zirconium titanate (ZrTiO₄) [Pmn2₁, no. 31], (100) slab, 5.8 Å film | GGA-PBEsol | electron affinity (EA) 3.44 eV
AlGaSb2 [Cm] | GGA-PBEsol | volumetric mass density 4.882 g/cm^3 | average nearest-neighbor distance 2.652 Å | lattice constant a 14.26 Å | unit-cell parameter b 8.657 Å | unit-cell parameter c 10.35 Å | lattice angle β of the conventional cell 133.5 degrees
MnCo₂Pd [P4mm, no. 99] | GGA-PBE | mean density of states in a window of roughly ±0.2 eV centred on E_F 0.713 states/eV per atom | avg. Fermi velocity v_F 3.092 10⁵ m/s | near-E_F spin polarization -48.91 % | maximum local spin moment 3.438 μ_B
SnSi₇ [P4̄m2, no. 115], neutral tin antisite on the silicon site (Sn(Si)) (site 2 of 4), 32-atom cell | GGA-PBE | average displacement of first-nearest-neighbor atoms away from the defect site 0.157 Å | largest displacement of a host atom 0.160 Å